Calculated properties

Q: What does r²SCAN+rVV10 give for the R3̄m Bi₄Se₃(0001)/Im3̄m W(110) interface?
A: The work of separation is 2.22 J/m², the shortest distance across is 2.49 Å and the contact potential is 0.235 eV.

Task: estimate the r²SCAN+rVV10 result for the I4/mcm Ba₃SiO₅(112)/Pm3̄m LaAlO₃(110) interface.
Answer: work of separation 0.838 J/m², shortest distance across 2.39 Å and interface dipole -2.44 eV

Q: What does r²SCAN+rVV10 give for the Fm3̄m Cu(111)/Fm3̄m K₂Se(111) interface, coincidence cell 2 (remark: this method failed a lab check: work of separation)?
A: The work of separation is 0.422 J/m².

Task: estimate the r²SCAN+rVV10 result for P63/mmc Ti2AlN(0001) on Fm-3m Cu(111), fit 3.
Answer: work of separation 4.31 J/m², shortest distance across 2.42 Å and contact potential -0.0233 eV

Task: estimate the r²SCAN+rVV10 result for R-3c NaNO3(10-11) on P21/m ZrS3(001).
Answer: work of separation 0.195 J/m², shortest distance across 2.91 Å and interface dipole -0.169 eV

Task: estimate the r²SCAN+rVV10 result for the Ama2 Sr₂GeSe₄(100)/Fm3̄m MnS(100) interface.
Answer: work of separation 0.437 J/m², shortest distance across 2.81 Å and interface dipole -0.786 eV

Task: estimate the r²SCAN+rVV10 result for the Fm3̄m PrH₂(110)/P4/nmm ZrSiSe(001) interface.
Answer: work of separation 1.07 J/m², shortest distance across 2.94 Å and contact potential -3.01 eV

Q: What does r²SCAN+rVV10 give for Re(0001) on top of MgF₂(100) (remark: this method failed a lab check: a work of adhesion's change between two substrates)?
A: The work of separation is 0.480 J/m², the work of adhesion (at most twice the metal's surface energy) is 0.481 J/m² and the contact angle is 148 degrees.

Task: estimate the r²SCAN+rVV10 result for the P2₁2₁2₁ BaSiO₃(001)/R3m GeTe(112̄0) interface.
Answer: work of separation 0.461 J/m², shortest distance across 1.96 Å and interface dipole -1.69 eV

Q: What does r²SCAN+rVV10 give for Fm-3m YH2(111) on Fm-3m NdSb(100)?
A: The work of separation is 1.21 J/m², the shortest distance across is 2.41 Å and the contact potential is -1.13 eV.

Q: What does r²SCAN+rVV10 give for the P6₂22 NbGe₂(101̄0)/Fm3̄m Ag(110) interface, coincidence cell 2?
A: The work of separation is 2.35 J/m², the shortest distance across is 2.68 Å and the contact potential is -0.380 eV.

Task: estimate the r²SCAN+rVV10 result for the Pnnm RuP₂(010)/I4̄2d CuGaSe₂(103) interface.
Answer: work of separation 1.07 J/m², shortest distance across 2.17 Å and interface dipole -0.0345 eV